Simulation summary

| compound | space group | theory | calculated band gap [eV] |
|---|---|---|---|
| Ba$_{3}$PtO$_{4}$ | I4/mmm | DD-r2SCANH | 3.62 |